Simulation summary

According to TASK, an O vacancy with added 2 H near the interface of amorphous HfO2 on amorphous SiO2 (1.5 Å into the amorphous SiO2 from interface 1) (remark: one site in one model; includes a wider rearrangement of the stack; the same calculation in HSE06 missed its lab check) has a transition level above valence band of amorphous HfO2 (+2/0) of 2.71 eV.
At the TASK level, interstitial O near the interface of amorphous HfO2 on amorphous Al2O3 (3.1 Å into the amorphous HfO2 from interface 1, bonded to 2 Hf + 1 O at charge +2, bonded to 3 Hf at charge -2) (remark: one site in one model; the glass itself may hold the carrier; includes a wider rearrangement of the stack; the defect moves or rebonds away from this site; not converged with the cell's size; the same calculation in HSE06 missed its lab check) shows a transition level above valence band of amorphous HfO2 (0/-2) of 0.49 eV.